Calculated properties

HISS predicts that an O vacancy with added 2 H near the interface of amorphous SiO2 on amorphous InGaZnO4 (model 2) (3.2 Å into the amorphous InGaZnO4 from interface 1) (remark: one site in one model; a nearby site is lower; a lower state of another sort isn't counted; a lower structure may be missing; the passivant doesn't stay bonded at the defect; the defect moves or rebonds away from this site; an unsure charge correction; its depth differs with its charge; not checked against measurements) has a total detachment energy of 2 H to free atoms, Fermi level at the valence band edge of amorphous InGaZnO4 of 12.73 eV and an E_bind(2 H) referenced to free atoms, positive for binding, at EF = midgap of a-InGaZnO4 of 9.18 eV.